First-principles data

* low-density a-InGaZnO4 model with ρ = 5.53 g·cm⁻³, O atom (bonded to 3 In and 1 Zn; 3.19 Å from the defect) at interstitial H (charge -1; as a hydroxyl; nearest metals Zn at 2.4 Å, In at 2.5 Å, In at 2.5 Å, In at 2.6 Å and Ga at 2.9 Å): r²SCAN (remark: not checked against measurements; a learned potential made the glass; it may ionize in a larger cell; metals trap two of the electrons, and in HSE06 such forms are almost never as stable as charge +1; without the cell's charged background, about 0.2 eV higher per unit of positive charge; with the core hole its sign may differ) initial-state O 1s binding-energy shift (relative to its element's mean in the defect-free film) 0.11 eV, initial-state O 1s binding-energy shift (relative to the same atom without the defect) 0.02 eV